crystal	space group	system	theory	remark	lowest zone-center optical phonon frequency (negative if imaginary) [1/cm]
FeCo2Au4	R-3m	-	PET-OMat-S (machine-learned potential)	-	27.72
Y2ScAlN4	P4mm	-	r²SCAN	-	-282.6
GaSBr	-	2D form, ε_biax = +1% in plane	GGA-PBEsol	doubtful	-31.09
AlGa3N4	P3m1	-1.5% uniaxial deformation along [11-20]	GFN1-xTB (tight binding)	-	72.30
CrMoN2	P-3m1	-	MACE-MPA-0 (machine-learned potential)	-	171.0
lonsdaleite (carbon)	P63/mmc	(0001) biaxial strain, ε = +2%	MACE-MPA-0 (machine-learned potential)	-	564.3
InGaSe2	R3m	-	LDA	-	47.30
anti-NiAs-type niobium nitride	-	-	rVV10	-	164.8